Simulation summary

compound; symmetry; theory; remark; formation energy [eV/atom]; measured
Ba2TiSnO6; Fm-3m; r2SCAN; -; -2.94; -
CuAsSe2; P-4m2; PET-OMat-S (machine-learned potential); -; -0.02; CuAsSe2 (phase not stated): formation enthalpy = -73.8 kJ/mol, or -0.191 eV/atom (298 K, EMF)
HfO2; P42/nmc; PW91; -; -3.61; HfO2 (monoclinic, P21/c): formation enthalpy = -1144.7 kJ/mol (298 K)
ScB7N8; Cmm2; PBE+D3(BJ); -; -0.94; -
AuLi2Cl3; Cmcm; revPBE+D3; -; -1.38; -
AlPb2VO6; Amm2; PBEsol; doubtful: it includes the strain energy of another functional's geometry; -2.06; -
Sb2SiWO8; Pm; rev-vdW-DF2; -; -1.96; -
Sn3ZnO4; R3m; rev-vdW-DF2; -; -1.28; -
Sn4C3Ge; P-4m2; LDA; -; 0.81; -
HfZr2NbO8; Pmm2; PBE; -; -3.16; -
Na3CaYSe4; P-43m; PBE; -; -1.33; -
SrAl2ZrO6; P4/mmm; SevenNet-l3i5 (machine-learned potential); -; -2.90; -
Pt6InSb; P4/mmm; PET-MAD-S 1.6 (machine-learned potential); -; -0.33; -
TiMoCo4; F-43m; LAK; doubtful: it includes the strain energy of another functional's geometry; 0.34; -
Ru2N; P42/mnm; r2SCAN; -; 0.38; -
WGeSi; I4mm; PBE; -; -0.10; -